r²SCAN run on HfRh/HfO2 interface (remark: a learned potential made the glass) finished: work function of the parted electrode = 3.62 eV, unrelaxed work of separation = 3.22 J/m²
r²SCAN+rVV10 with HSE06 band edges run on SnSe(100) (Pnma) contacted by NbB(001) (remark: this method failed a lab check: a barrier's change between two metals on one substrate) finished: electron barrier = 0.127 eV, hole barrier = 0.856 eV